{"formula": "Na2ClBr", "sg": "R-3m", "case": "(11-20) surface, 8.0 Å film", "xc": "PBE+D4", "remark": "doubtful: it includes the strain energy of another functional's geometry", "surface energy per unit area [J m⁻²]": 0.41}
{"formula": "rhombohedral MgZnO₂ (magnesium zinc oxide)", "sg": "R3̄m", "case": "(112̄0) slab, 7.6 Å slab", "xc": "rigid-ion Morse (force field)", "surface energy per unit area [J m⁻²]": 1.98}